Simulation summary

| crystal | space group | system | theory | remark | formation energy [eV] |
|---|---|---|---|---|---|
| PtCa2Ge2 | C2/m | neutral Ca vacancy (VCa) (8-fold site), pure-element reservoirs, 30-atom supercell | optB88-vdW | doubtful: it includes the strain energy of another functional's geometry | 2.87 |